Q: What does PBEsol give for a neutral Sn-site vacancy (VSn) (5-fold site) in EuZn2Sn2 in P4/nmm, #129 (30 atoms per supercell, pure elements as reference) (remark: doubtful)?
A: The defect formation energy is 0.59 eV.

Q: What does N12 give for a neutral Au-on-V antisite in Hf2VAuC in P4/mmm (30-atom cell, from the pure elements) (remark: doubtful: it includes the strain energy of another functional's geometry)?
A: The defect formation energy is 1.14 eV.

Task: estimate the PET-OMAD-S (machine-learned potential) result for a neutral Sn antisite on the In site (SnIn) (6-fold site) in SnGeIn4Se8 in R3m, #160 (28 atoms per supercell, pure elements as reference).
Answer: defect formation energy 0.39 eV

Q: What does r2SCAN+rVV10 give for a neutral Al vacancy (15-fold site) in Fe5Al3B2 in P4/mbm (40-atom cell, from the pure elements)?
A: The defect formation energy is 2.33 eV.

Task: estimate the r²SCAN result for a neutral Sn antisite on the Se site (SnSe) (next to 6 Pb) in Pb3SnSe2Te2 in R3m, #160 (32 atoms per supercell, pure elements as reference) (remark: doubtful).
Answer: defect formation energy 2.73 eV

Q: What does SevenNet-0 (machine-learned potential) give for a neutral Si antisite on the Ge site (SiGe) in Nb2Ni2GeSi in P4mm, #99 (24 atoms per supercell, pure elements as reference)?
A: The defect formation energy is -0.70 eV.

Q: What does PBEsol give for a neutral Zr antisite on the Ge site (ZrGe) (next to 6 Hf) in HfZrCGe in P-6m2, #187 (32 atoms per supercell, pure elements as reference)?
A: The defect formation energy is 2.40 eV.

Q: What does HSE06+D3(BJ) give for a neutral Se-site vacancy (VSe) (site 2 of 5) in ordered GaSe0.625S0.375 in P3m1, #156 (48 atoms per supercell, pure elements as reference) (remark: doubtful: it includes the strain energy of another functional's geometry)?
A: The defect formation energy is 3.21 eV.